Computed values

[r²SCAN+rVV10] Cs2LiGaCl6 in P-3m1: computed E_g^dir = 4.00 eV
[hybrid DFT (HSE06)] TaMnIrAl in F-43m: computed E_g^dir = 1.50 eV, computed E_gap with SO coupling = 0.96 eV, computed lowest direct bandgap including spin-orbit interaction = 1.38 eV
[hybrid DFT (HSE06)] C3H7FeN2O2S in P-1, No. 2: computed E_g^dir = 3.48 eV
[hybrid DFT (HSE06)] TmOI (thulium oxyiodide) in P4/nmm, No. 129 (remark: 4f levels left out): computed E_g^dir = 4.61 eV, computed E_gap with SO coupling = 4.05 eV, computed lowest direct bandgap including spin-orbit interaction = 4.26 eV